Simulation summary

We ran rVV10 on SiGe (#156) and found that its wavenumber of the lowest-lying optical phonon at the Brillouin zone centre (negative if imaginary) is 64.24 cm^-1. We ran DFT-LDA on AsGaSc2N4 (#6) and found that its cell volume per atom is 12.8 Å^3/atom. When SiSn (#69) (-3.6% biaxial strain in the (010) plane) is calculated with DFT (PBEsol), the unit-cell edge length a is 3.983 Å, the lattice parameter b is 10.31 Å, the unit cell dimension c is 10.60 Å, the density is 4.481 g/cc, the average nearest-neighbor distance ⟨d_NN⟩ is 2.476 Å and the shortest Sn nearest-neighbour distance is 2.591 Å. When Pb3Ge13 (#156) (at 1 GPa) is calculated with DFT (PBE), the near-Fermi-level density of states (DOS, window half-width ≈ 0.4 eV) is 0.176 states/eV per atom. We ran PET-OMat-S (machine-learned potential) on AlBNP (#156) and found that its isotropic shear modulus μ (Hill approximation) is 102.6 GPa, its Young's modulus (Voigt–Reuss–Hill average) is 252.1 GPa, its c11 is 333.6 GPa, its c12 is 71.11 GPa, its c13 is 50.02 GPa and its c33 is 383.1 GPa. We ran DFT (PBE) on L12 Pt3Ni (-1.2% biaxial strain in the (110) plane) (remark: doubtful) and found that its ε_zz (z normal to the (110) plane) is 1.274 %. When SiO2 (#180) is calculated with GW (G₀W₀@PBE), the calculated energy gap is 8.71 eV. Measurements on SiO2 (amorphous, fused silica) find a band gap of 9.0 eV (298 K). We ran RPBE on AlScO3 (#161) and found that its formation energy from the elements is -3.10 eV atom⁻¹. When Ba2ZrTiSe6 (P-3m1) (at 4.5 GPa) is calculated with DFT (PBEsol), the unit-cell edge length a is 6.831 Å, the unit cell dimension c is 5.950 Å, the density is 6.130 g/cc, the average nearest-neighbor distance ⟨d_NN⟩ is 2.721 Å, the shortest Zr nearest-neighbour distance is 2.620 Å and the first-shell Zr bond distance (max.) is 2.620 Å. When In4N3P (#215) is calculated with r2SCAN meta-GGA, the formation energy from the elements is -0.02 eV atom⁻¹. When In3Al3N2Sb4 (P3m1) is calculated with PET-MAD-S 1.6 (machine-learned potential), the wavenumber of the lowest-lying optical phonon at the Brillouin zone centre (negative if imaginary) is 24.78 cm^-1. We ran PET-MAD-S 1.6 (machine-learned potential) on Zn3Se2Te (#156) and found that its bulk modulus B is 55 GPa. We ran HSEsol on HT-CoLiO2 and found that its calculated energy gap is 4.11 eV. We ran WC on YPtIn (P-62m) and found that its formation energy from the elements is -1.02 eV atom⁻¹. We ran GFN1-xTB (tight binding) on Co4GeSi3 (R3) (+1% uniaxial strain along [11-20]) and found that its elastic strain energy is 0.699 meV/atom and its uniaxial stress σ (positive in tension) is 1.898 GPa. When Al2LuYO6 (#121) is calculated with HSE06@PBE, the calculated minimum direct energy gap is 5.693 eV.